Computed values

* Cu substituting for Mo at the (211) twin boundary in C11b MoSi2, replacing molybdenum 1.6 Å from the grain-boundary plane, one solute atom for every 0.85 nm²: DFT-r2SCAN (remark: not checked against measurements) segregation energy E_seg (zero: solute substituting in bulk MoSi2, negative: bound) -1.05 eV